| formula | space group | case | functional | remark | average electron effective mass [mₑ] |
|---|---|---|---|---|---|
| P2Se5 | Fdd2 | -2.4% biaxial strain in the (100) plane | PBE+rVV10L | - | 0.57 |
| PbZnSSe | P3m1 | - | DFT-PBE | - | 0.79 |
| trigonal CsTlCl$_{2}$ | #164 | - | DFT-PBE | - | 0.46 |
| Al2InGaO6 | P-3m1 | - | DFT-PBE | - | 0.28 |
| cubic GeTiO$_{3}$ | - | - | TPSS | - | 0.28 |
| orthorhombic SiGe | #44 | - | GFN1-xTB (tight binding) | doubtful: the gap is so narrow that the bands may be inverted | 0.26 |
| monoclinic HfZr$_{2}$TiO$_{8}$ | #6 | biaxially strained by -2.4% in the (001) plane | DFT-PBEsol | doubtful | 3.22 |
| monoclinic Cu$_{4}$ClI$_{3}$ | #8 | +1.8% shear, axes [001] and [010] | GFN1-xTB (tight binding) | - | 0.23 |
| orthorhombic Cd$_{3}$Mg$_{4}$O$_{7}$ | #44 | uniaxial strain ∥ [010]: +1%, transverse dimensions constant | DFT-PBEsol | - | 0.24 |
| GeSi2N4 | Pm | +1.5% biaxial strain in the (100) plane, other dimensions held | DFT-PBE | - | 0.38 |
| YSc2AlN4 | Cm | - | r²SCAN+rVV10 | - | 0.30 |
| trigonal PbSi$_{5}$C$_{6}$ | #157 | - | DFT-PBE | doubtful | 0.77 |
| w-BN | #186 | uniaxial strain ∥ [1$\bar{1}$00]: +2.4%, transverse dimensions constant | revPBE | - | 0.43 |
| Ta2O5 | Pmmn | +3% biaxial strain in the (100) plane | DFT-PBEsol | doubtful | 0.67 |
| tetragonal PbAl$_{2}$HfO$_{6}$ | #123 | pressurized to 2 GPa | DFT-PBEsol | - | 0.48 |
| tetragonal SnSrHf$_{2}$O$_{6}$ | #123 | - | DFT-PBEsol | doubtful | 0.47 |